Computed values

Calculations on a neutral vacant sulfur site in Cu3TaSe3S (R3m) (S-rich) with r2SCAN yield an E_form of 4.14 eV. With r2SCAN, we obtain for the Sr3CaCu4O8 (001) surface (Pmmm) (SrO termination above CuO and CaO, from the bulk band edges) a valence band maximum below the vacuum level of 2.64 eV.